Computed values

We ran r2SCAN+rVV10 on the (102) facet of Zn₂CdMgTe₄ (I-42m) and found that its ionisation energy is 5.61 eV.
We ran r2SCAN, with independent particles on SnLa₂Se (R-3m) and found that its film k at 365 nm is 1.62 and its Re(ñ) of the film at 365 nm is 2.25.
When Cu₂SiTe₃ (Cc) is calculated with Boltzmann equation in r2SCAN+rVV10, the r2SCAN+rVV10 anisotropy ratio (max/min) of the lattice thermal conductivity at 300 K is 1.07, the minimum over directions of the lattice thermal conductivity (LTC) at 300 K using r²SCAN with a dispersion correction is 6.73 W/m·K, the mean fractional phonon linewidth ⟨Γ/ω⟩ at T = 300 K from vdW-corrected r²SCAN is 1.2 % and the r2SCAN BTE lattice thermal conductivity at 300 K, averaged over x, y and z is 6.93 W/m·K.
When Cd4ZnSe5 (R3m) is calculated with Boltzmann equation in r2SCAN, the wave-like tunneling fraction of the lattice thermal conductivity at 300 K from the Boltzmann transport equation with r2SCAN is 2.77 %, the max/min LTC anisotropy at 300 K (DFT-r2SCAN + BTE) is 1.00, the minimum principal component of κ_ph(300 K) from the BTE at the r²SCAN level is 4.51 W/m·K, the mean relative phonon linewidth at 300 K (BTE, r2SCAN) is 2.54 % and the r2SCAN BTE lattice thermal conductivity at 300 K, averaged over x, y and z is 4.51 W/m·K.
We ran DFT-r2SCAN on Mg5Pd2In4 (P21/c) and found that its spectral width of the hyperbolic region is 0.00 eV, its chroma is 2, its CIELAB L* is 89, its a* (redness/greenness) is 0.00, its CIE 1976 colour parameter b* is 2 and its lowest of the three principal plasma energies is 4.07 eV.
As measured, Al0.25Ga0.75N (alloy) has an optical gap of 4.2 eV (film, nanostructure, 10 K, approximate absorption edge, waveguide layer in GaN quantum dot heterostructure, photoluminescence excitation). When Ga3AlN4 (Pm) is calculated with DD-RSH-CAM with spin-orbit coupling, the calculated band gap E_g is 4.25 eV.
When Nb3N2 (Immm) is calculated with DFT-HSE06, the mean atomic volume is 12.2 Å³/atom.
We ran HSE06+D3 on Si₂Se (Pmmn) and found that its calculated minimum direct band gap is 0.15 eV, its volumetric mass density is 3.61 g/cm³ and its signed distance to the hull of all other phases (positive above) is 148 meV atom⁻¹.
When SnFeCo₂ (Pmn2₁) is calculated with DFT-r2SCAN, the volumetric mass density is 8.91 g/cm³, the signed distance to the hull of all other phases (positive above) is 249 meV atom⁻¹, the E_coh is 4.21 eV/atom and the DOS(E_F) is 0.63 per eV per atom.
We ran DFT-r2SCAN on NpCu₂Sr₂S₅ (C2/m) and found that its mean atomic volume is 21.7 Å³/atom.
Experiment gives AlAs (F-43m) a band gap of 2.16 eV (approximate). When wurtzite AlAs (P6₃mc) is calculated with HSE06+D3, the calculated band gap E_g is 2.38 eV.
When InCu₂Y₂ (P4/mbm) is calculated with DFT-r2SCAN, the volumetric mass density is 6.61 g/cm³, the signed distance to the hull of all other phases (positive above) is -24 meV atom⁻¹, the E_coh is 4.12 eV/atom and the DOS(E_F) is 0.80 per eV per atom.